Calculated properties

At the r2SCAN level, monoclinic Ca2BiMnO6 [P2_1/c, No. 14] shows a bulk modulus of 152 GPa. At the r2SCAN level, orthorhombic PaMnSi2 [Cmcm, No. 63] shows a net moment of 0.00 μB per atom.